First-principles data

Compound & Space group & Functional & Remark & Formation energy [eV/atom] \\
\hline
TaMoAuPt intermetallic & Pmmm & r2SCAN & - & -0.2 \\
Sc2MnOs2Sn & P-3m1 & LDA & doubtful: it includes the strain energy of another functional's geometry & -0.1 \\
yttrium scandium indium nitride YScIn2N4 & P2/m & PBEsol & - & -0.9 \\
HfAu4Ga intermetallic & Cmmm & r2SCAN & - & -0.4 \\
KGaSi & P63/mmc & mBEEF & - & -0.1 \\
calcium zinc oxide CaZnO2 & Cmcm & SevenNet-l3i5+D3(BJ) (machine-learned potential) & - & -2.2 \\
tantalum niobium carbide TaNb2C2 & R-3m & r2SCAN & - & -0.7 \\
Ba2CdIn intermetallic & Fm-3m & r2SCAN & - & -0.4 \\
Fr2Se2S & Cmc21 & PBEsol & - & -0.8 \\
InGa3P3Bi & R3m & r²SCAN+SOC & doubtful: it includes the strain energy of another functional's geometry & -0.2 \\
cadmium yttrium nitride CdY3N & Pmmm & LDA & - & -1.0 \\
W2IrAg & Pmmm & optB88-vdW & - & 0.2 \\
Ir2MnGa intermetallic & P4/mmm & HSE06 & - & -0.6 \\
Ag2Cu3Al2 intermetallic & C2/m & r2SCAN & - & -0.1 \\
TiNbCAs & P-6m2 & HSE06 & - & -1.0 \\
Ba2Cu2HfSeS4 & C2/m & PBEsol & - & -1.5 \\